DFT results

DFT (LDA) gives the (100) surface of Rb3O4F (I4/mmm) (4.0 Å film) a calculated band gap of 0.00 eV.